| formula | space group | theory | isotropic aggregate V$_{S}$ [km s⁻¹] | Debye temperature Θ$_{D}$ from the average sound velocity [K] |
|---|---|---|---|---|
| PtCuAuLa | Cmc2$_{1}$ | PET-MAD-S 1.6 (machine-learned potential) | 1.419 | 175.4 |
| AlGa$_{5}$P$_{2}$As$_{4}$ | Cm | PET-OMat-S (machine-learned potential) | 3.055 | 355.8 |
| Ni$_{3}$Pd$_{2}$PtMnFe | Pm | MACE-MPA-0 (machine-learned potential) | 2.615 | 366.7 |
| Zn$_{5}$CdSe$_{4}$TeS | P3 | SevenNet-l3i5 (machine-learned potential) | 1.952 | 223.3 |
| GaAlLu$_{2}$Zn$_{2}$Se$_{2}$Te$_{6}$ | P1 | SevenNet-l3i5 (machine-learned potential) | 1.492 | 154.6 |
| Cu3NiTe3Se | R3m | MACE-MPA-0 (machine-learned potential) | 1.222 | 139.8 |
| MnNiZn3Cd3 | Amm2 | PET-OMat-S (machine-learned potential) | 1.785 | 233.2 |
| BaSr3S2H4 | Cm | r²SCAN | 2.746 | 321.6 |
| Pd$_{4}$NiIr | Amm2 | PET-OMat-S (machine-learned potential) | 1.947 | 268.2 |
| AuAlSeS | Cm | HISS | 2.135 | 259.0 |
| Mo$_{2}$V$_{2}$Si$_{7}$Ge | Cm | PET-OMat-S (machine-learned potential) | 4.879 | 673.8 |
| VCrGe2O8 | Imm2 | MACE-MPA-0 (machine-learned potential) | 4.417 | 678.8 |